- ordered CaGa₁.₅Al₀.₅ (010) in Cm, no. 8, 4.5 Å thick layer: PET-OMAD-S (machine-learned potential) surface energy 0.86 J/m2
- Au₇Ag₂ intermetallic in P3̄1m, no. 162, (101̄0) face, 8.6 Å thick layer: r2SCAN+D4+SOC (remark: doubtful: it includes the strain energy of another functional's geometry) surface energy 1.33 J/m2
- TaRu₅ intermetallic in P6̄2m, no. 189, (101̄0) face, 16.4 Å thick layer: DFT (r2SCAN) surface energy 3.09 J/m2
- SrPd₂Sb (strontium palladium antimonide) in Pnma, no. 62, (010) face, 10.6 Å thick layer: PET-MAD-S 1.6 (machine-learned potential) surface energy 1.07 J/m2
- Cs₂AuBr₇ (cesium gold bromide) in I4/mmm, no. 139, (100) face, 11.9 Å thick layer: PET-OMAD-S+D3(BJ) (machine-learned potential) surface energy 0.22 J/m2
- GaAl₅ intermetallic in P3̄m1, no. 164, (101̄0) face, 7.4 Å thick layer: DFT (r2SCAN) surface energy 0.93 J/m2
- W₇Co₆ intermetallic in R3̄m, no. 166, (101̄1) face, 12.2 Å thick layer: DFT-PBEsol surface energy 3.67 J/m2
- Zr₃IrRh₂Zn₃ intermetallic in P6̄2m, no. 189, (101̄0) face, 6.3 Å thick layer: DFT-PBEsol surface energy 2.08 J/m2
- RuRh₄Al₅ intermetallic in P4/mmm, no. 123, (101) face, 8.7 Å thick layer: PET-OMAD-S (machine-learned potential) surface energy 2.76 J/m2
- Al4PAs2Sb in I-42m, (100) surface, 11.5 Å film: DFT (r2SCAN) surface energy 1.19 J/m2
- PtSi₂ (platinum silicide) in Pnnm, no. 58, (100) face, 11.3 Å thick layer: PET-MAD-S 1.6 (machine-learned potential) surface energy 1.90 J/m2
- ZrCoBC (100) in P4/nmm, no. 129, 8.4 Å thick layer: vdW-DF3-opt1 (remark: doubtful: it includes the strain energy of another functional's geometry) surface energy 3.18 J/m2
- ordered Ga₀.₅Al₀.₅Bi (110) in I4̄2d, no. 122, 6.7 Å thick layer: MS-B86bl (remark: doubtful: it includes the strain energy of another functional's geometry) surface energy 0.39 J/m2
- L21 TiCo₂Al (110), 8.1 Å thick layer: SevenNet-l3i5 (machine-learned potential) surface energy 1.91 J/m2
- Li₂BaCaP₂ (lithium barium calcium phosphide) in P3̄m1, no. 164, (112̄0) face, 6.6 Å thick layer: DFT-PBEsol surface energy 0.82 J/m2
- SrMgHfPt₂ intermetallic in I4̄m2, no. 119, (100) face, 8.7 Å thick layer: hybrid DFT (HSE06) (remark: doubtful: it includes the strain energy of another functional's geometry) surface energy 1.16 J/m2
- CsNa₂TaS₄ (cesium sodium tantalum sulfide) in I4̄2m, no. 121, (100) face, 7.2 Å thick layer: DFT (r2SCAN) surface energy 0.22 J/m2
- MgZrZn₂ intermetallic in P4/mmm, no. 123, (110) face, 8.7 Å thick layer: MACE-MPA-0 (machine-learned potential) surface energy 1.12 J/m2
- HfPd5In4 in P4/mmm, (110) surface, 4.7 Å film: hybrid DFT (HSE06) (remark: doubtful: it includes the strain energy of another functional's geometry) surface energy 0.99 J/m2
- Zr2MoRh in Fm-3m, (110) surface, 9.2 Å film: r2SCAN+rVV10 (remark: doubtful: it includes the strain energy of another functional's geometry) surface energy 2.44 J/m2
- MgPt2Ga in P63/mmc, (10-10) surface, 11.0 Å film: DFT-PBEsol surface energy 1.74 J/m2
- RuNi₂Cu₂ intermetallic in R3̄m, no. 166, (101̄1) face, 8.8 Å thick layer: TM (remark: doubtful: it includes the strain energy of another functional's geometry) surface energy 2.76 J/m2
- CaSn₂S₃ (calcium tin sulfide) in I4/mmm, no. 139, (110) face, 5.7 Å thick layer: PET-OMAD-S (machine-learned potential) surface energy 0.21 J/m2
- MgNi₆Ga₈ intermetallic in R3̄, no. 148, (0001) face, 9.6 Å thick layer: r2SCAN+rVV10 surface energy 1.78 J/m2
- Ba₂Al intermetallic in P6̄2m, no. 189, (101̄0) face, 22.7 Å thick layer: DFT-PBEsol surface energy 0.40 J/m2
- MgTi2C in R-3m, (11-20) surface, 4.6 Å film: DFT-PBEsol surface energy 2.27 J/m2
- RuSn intermetallic in Pm3̄m, no. 221, (110) face, 13.6 Å thick layer: optB88-vdW (remark: doubtful: it includes the strain energy of another functional's geometry) surface energy 0.88 J/m2
- Ti5In2Bi in I4/mmm, (100) surface, 6.3 Å film: vdW-DF3-opt2 (remark: doubtful: it includes the strain energy of another functional's geometry) surface energy 1.45 J/m2
- CuMnBiSe₃ (copper manganese bismuth selenide) in P2₁/m, no. 11, (010) face, 7.8 Å thick layer: DFT-PBEsol (remark: not the ground state) surface energy 0.31 J/m2
- Heusler TiPd2Sn in Fm-3m, (110) surface, 4.5 Å film: DFT-PBEsol surface energy 1.39 J/m2
- Rb₂ZrBr₆ (rubidium zirconium bromide) in Fm3̄m, no. 225, (111) face, 6.1 Å thick layer: DFT (r2SCAN) surface energy 0.07 J/m2
- Ti₂MoAl intermetallic in P4/mmm, no. 123, (110) face, 6.8 Å thick layer: rev-vdW-DF2 (remark: doubtful: it includes the strain energy of another functional's geometry) surface energy 2.32 J/m2